Simulation summary

Cu1 Ni4 Pt4 in I4/mmm, tetragonal, (110) in-plane biaxial strain of +3%
functional: PBEsol
a-axis lattice constant: 7.876 Å
c: 3.779 Å
ρ: 15.32 g/cm3
mean nearest-neighbour distance: 2.561 Å
shortest Cu nearest-neighbour distance: 2.597 Å
longest center-to-vertex distance in the Cu coordination polyhedron: 2.721 Å

Al12 Co1 Cu1 in R-3, rhombohedral
functional: PBEsol
calculated band gap E_g: 0.00 eV

ordered Cs0.5K0.5GeP in P3m1, trigonal
functional: PET-OMat-S (machine-learned potential)
C44: 20.15 GPa
ν (Hill average): 0.233
longitudinal wave velocity of the polycrystalline aggregate: 3.973 km/s
polycrystalline transverse sound velocity: 2.345 km/s
θ_D^el: 255.2 K

Ba1 P2 Sr1 Zn1 in Cmc21, orthorhombic
functional: GLLB-SC
hole effective mass (harmonic mean over directions): 0.404 mₑ

Na1 Sb1 Sr1 in P63/mmc, hexagonal, uniaxially strained by +1% along [1-100]
functional: HSE06
calculated band gap E_g: 0.26 eV

F2 Mo1 O1 Tl1 in P4/mmm, tetragonal, ordered P4/mmm structure
functional: BLYP
magnetization M: 0.00 μ_B/atom

RbCuF6 in R-3
functional: PET-MAD-S 1.6+D3(BJ) (machine-learned potential)
enthalpy of formation: -1.65 eV/atom

Cd5Hg3S8 in P3m1, -1.6% biaxial strain in the (11-20) plane
functional: Stillinger-Weber (force field)
atomic volume: 24.4 A^3/atom

Au1 O2 Sb1 in R-3m, rhombohedral
functional: r2SCAN
remark: doubtful
enthalpy of formation: -0.63 eV/atom

Ir1 Rh1 V3 in Cmcm, orthorhombic
functional: PET-OMat-S (machine-learned potential)
bulk elastic modulus: 202 GPa

Br6 Cd1 Cr1 K1 in P312, trigonal, (0001) in-plane biaxial strain of -0.5%
functional: LDA
largest atomic spin magnetic moment: 2.740 μB

CsCl-type cobalt monosilicide in Pm-3m, cubic, uniaxial strain ∥ [111]: +1%, transverse dimensions constant
functional: OFR2
average DOS within approximately ±0.2 eV of the Fermi level: 0.778 states/eV per atom
average electron speed at the Fermi level: 2.338 10⁵ m/s
degree of spin polarisation around E_F: -67.12 %
largest atomic spin magnetic moment: 0.718 μB
E(ε) − E(0): 0.744 meV per atom
uniaxial stress (tension positive): 3.212 GPa

Cr2 Ni1 O6 Ti1 in R3, rhombohedral
functional: PBEsol
magnetization M: 0.40 μ_B/atom

Al1 Ge1 Mn2 Rh2 Ti2 in P-4m2, tetragonal
functional: PBEsol+DMFT
largest long-lived d-shell local moment in the paramagnetic state: 0.735 μB
largest equal-time local magnetic moment of any d shell: 1.960 μB
effective mass enhancement: 1.561

Be2 Hg1 S2 Te1 in P3m1, trigonal
functional: r2SCAN
average DOS within approximately ±0.4 eV of the Fermi level: 0.246 states/eV per atom

Ti (titanium) in Pm-3n, cubic
functional: r2SCAN
calculated band gap E_g: 0.00 eV
lab value: Ti (P63/mmc): band gap 0 eV (a metal, no gap)